| Formula | Symmetry | Case | Functional | Result |
|---|---|---|---|---|
| Li2ClBr | P3m1 | -1% biaxial strain in the (0001) plane | B3LYP | theoretical min. direct gap 6.769 eV |
| Mo4SSe7 | No. 156 | (0001) in-plane biaxial strain of +0.8% | PBE+D3(BJ) | (0001) out-of-plane strain -0.315 % |
| WTiN2 | P3m1 | on the lattice of WMoN2 | LDA | density of states at the Fermi level 0.525 states/eV per atom |
| Pb2O3 | Cmcm | - | HSE06@PBE | theoretical E_gap 1.62 eV |
| TiGeO4 | No. 14 | - | PBEsol | minimum first-shell coordination distance d_min of O 1.882 angstrom; longest O–X distance (X = first-shell neighbor) 1.964 angstrom |
| Ga2AlP3 | P3m1 | - | B3LYP | theoretical min. direct gap 3.208 eV |
| Zr2Ni2ZnGe | No. 38 | uniaxially strained by -1% along [010] | MACE-MPA-0 (machine-learned potential) | mean atomic volume 15.3 Å^3/atom |
| WCrP2Br2 | P-6m2 | on the lattice of WMoP2Br2 | rev-vdW-DF2 | density of states within about 0.2 eV of the Fermi energy 1.022 states/eV per atom; spin polarization near the Fermi level 19.07 %; highest spin moment of any atom 2.140 Bohr magnetons |